Within DFT-r2SCAN, LiHfRh4Ga2 in P4/mmm is found to have a density of 10.91 g/cm³, an energy above competing phases of -44 meV/atom, a cohesive energy of 5.27 eV/atom and a states at Fermi level of 0.21 per eV per atom. Within DFT-r2SCAN, orthorhombic ZnSiN2 in Pna21 is found to have a density of 4.91 g/cm³, an energy above competing phases of -206 meV/atom and a cohesive energy of 4.90 eV/atom. Within DFT-r2SCAN, CsPt5SnTe2 in Cmcm, #63 is found to have a density of 11.84 g/cm³, an energy above competing phases of 272 meV/atom, a cohesive energy of 4.38 eV/atom and a states at Fermi level of 0.37 per eV per atom. Within DFT-r2SCAN, RbSc2Ti3N6 in P3m1 is found to have a density of 4.85 g/cm³, an energy above competing phases of 27 meV/atom, a cohesive energy of 6.01 eV/atom and a states at Fermi level of 0.16 per eV per atom. YCoSn2 in P21/m was studied in DFT-r2SCAN, where its density equals 7.24 g/cm³, its cohesive energy equals 4.23 eV/atom and its states at Fermi level equals 0.297 per eV per atom. Within DFT-r2SCAN, Zr6Ni7Sn6 in P3m1, #156 is found to have a density of 7.97 g/cm³, an energy above competing phases of 33 meV/atom, a cohesive energy of 5.22 eV/atom and a states at Fermi level of 0.18 per eV per atom. CsLaIr4Si4 in P4/nmm, #129 was studied in DFT-r2SCAN, where its density equals 9.08 g/cm³, its energy above competing phases equals 40 meV/atom, its cohesive energy equals 5.99 eV/atom and its states at Fermi level equals 0.38 per eV per atom. Mg4Hf3N7 in R3, #146 was studied in DFT-r2SCAN, where its density equals 7.82 g/cm³, its energy above competing phases equals 68 meV/atom, its cohesive energy equals 5.73 eV/atom and its states at Fermi level equals 0.37 per eV per atom.